Simulation summary

Calculations on the SiH4* → SiH3* + H* reaction on dmap-precovered (1.9 dmap/nm²) NiSi(111) with Ni/Si termination (1.54 nm² cell, dmap: 1-dimethylamino-2-propoxide) with RPBE//rev-vdW-DF2 (remark: not checked against measurements; an adsorbed state may be short-lived; the layer rearranges into a lower form than its reference; the layer has a lower arrangement that the search missed) yield a reaction energy (each species adsorbed separately) of -0.78 eV.

With r2SCAN+rVV10//rev-vdW-DF2, we obtain for the reaction CH3CH2OH* → CH2CH2OH* + H* on Rh(111) precovered with 2.5 Me-amd per nm² (1.57 nm² cell, Me-amd: N,N'-dimethylacetamidinate) (remark: not checked against measurements; the slab's lower magnetic state isn't used) a reaction energy (each species adsorbed separately) of -0.05 eV.

With rev-vdW-DF2//r2SCAN+rVV10, we obtain for the reaction Ga-O-H* + Zr(NMe2)4 → Ga-O-Zr(NMe2)3* + HNMe2 (next cycle's ligand exchange; following O-H* + GaMe3 → O-GaMe2* + CH4 and then O-GaMe2* + H2O → O-GaMe(OH)* + CH4 and then O-GaMe(OH)* + H2O → O-Ga(OH)2* + CH4; the grafted Ga is bonded to one O and one OH of the surface) on (101) face of α-cristobalite (SiO2) bearing 4.9 single silanols (≡Si–OH) per square nanometre (simulation box cross-sectional area: 1.63 nm2) (remark: not checked against measurements; other bonds change too; the starting surface has a lower form) a reaction energy (from the separated reactants to the separated products) of -1.23 eV, a reaction energy (from the separated reactants to the adsorbed products, before desorption) of -2.94 eV and a desorption energy of the gaseous product of 1.71 eV.

With rev-vdW-DF2//r2SCAN+rVV10, we obtain for the etch step Cl2(g) → Cl (on 1 O and 1 Ti) + Cl (on 1 Ti), with the surface's Ti-O parted (Cl2 breaking its Cl-Cl bond) on anatase TiO2(001) without adsorbates (periodic surface cell, 1.28 nm² in area) (remark: not checked against measurements; the surface is metastable, as it has a lower form) a reaction energy (from the separated reactants to the product) of -0.97 eV.

With HSE06-D3(BJ)//r2SCAN+rVV10, we obtain for the reaction Sb(CH3)3(g) → Sb(CH3)2* + CH3* (dissociative adsorption) at two atoms of one trimer (bare As and bare As) on clean InAs(111)B-(2×2) surface (slab model with a 1.92 nm² lateral cell) (remark: not checked against measurements; other bonds change too) a reaction energy (from the separated reactants to the product) of -0.21 eV.

Calculations on the reaction P=O + HCl → P(Cl)-OH of one molecule with one P=O bond in P2O5-SiO2 glass with an atomic ratio Si:P of 8:1 (model composition Si32P4O74) (search over bonds of this kind, lowest result) with r2SCAN on r2SCAN+rVV10 geometries (remark: the same calculation in r2SCAN+rVV10 missed its lab check on reaction energies; the glass is a bond-switching model) yield a reaction energy (from the free gas and the empty glass, negative if favourable) of 0.95 eV.

Calculations on the ligand transfer F* + CCl4 → Cl* + CFCl3, which hands Cl to a top Hf atom (originally bonded to 5 F and 3 O) on fluorinated (-111)-oriented slab of monoclinic HfO2 with 18.3 × 10¹⁴ fluorine atoms per cm² (periodic surface cell, 1.31 nm² in area) with RPBE//r2SCAN+rVV10 (remark: not checked against measurements; other bonds change too; the product has a lower form; the starting site has a lower form; the surface is metastable, as it has a lower form) yield a reaction energy (from the separated reactants to the separated products) of 1.36 eV and a desorption energy of the gaseous product of -0.44 eV.

Calculations on the reaction Sr-O + HCl → Sr-Cl + H-O of one molecule with one Sr-O bond in amorphous SrTiO3 (at one 2.48 Å bond picked for a low transition state, with the attacked Sr bonded to 7 O, and the leaving O to 1 Ti and 3 Sr at angles of 96°, 98° and 156° to the bond) with r2SCAN on r2SCAN+rVV10 geometries (remark: the same calculation in r2SCAN+rVV10 missed its lab check on reaction energies; a learned potential made the glass; other bonds change too; the search is unsure in glasses with a metal; the molecule falls apart with no barrier; the attacked bond doesn't fully break) yield a reaction energy (from the free gas and the empty glass, negative if favourable) of -1.56 eV.